DFT results

Crystal	Space group	System	Method	Result
trigonal ordered Ga₀.₆₂₅Al₀.₃₇₅Se₀.₈₇₅S₀.₁₂₅	P3m1	under 1.5 GPa pressure	r²SCAN	calculated band gap 1.18 eV
orthorhombic TiIrGe	Pnma	-	TM	volume 15.1 Å³/atom
PtIn4	Im-3m	-	TPSS	formation energy -0.04 eV/atom
orthorhombic ordered Ga₀.₂₅Al₀.₇₅P₀.₅Sb₀.₅	Amm2	-3% axial strain in the [001] direction	GGA-PBEsol	volume 24.1 Å³/atom
cubic Kr (krypton)	Fm3̄m	-	r²SCAN+D3(BJ)	volume 46.3 Å³/atom
C11H24Cl6Al2Te2	P-1	-	rVV10	volume 12.9 Å³/atom
monoclinic Ir₂In₅	C2/c	-	HSE12s	density of states within about 0.4 eV of the Fermi level 0.222 states/eV per atom
ScLiHfSe4	Imma	-	MACE-MPA-0+D3(BJ) (machine-learned potential)	lowest optical phonon at the zone centre (negative if imaginary) 42.57 cm⁻¹